DFT results

Within r2SCAN+rVV10, FePSe4 [C2/m] is found to have an average distance from the Fe site to its 6 nearest neighbors of 2.396 angstrom.